{"compound": "NiAl", "space_group": "P213, No. 198", "method": "RPA@r2SCAN", "energy relative to the CsCl-type phase [meV/atom]": 23.63}
{"compound": "PdCu", "space_group": "Pnma", "method": "DFT (r2SCAN)", "energy relative to the CsCl-type phase [meV/atom]": 20.73}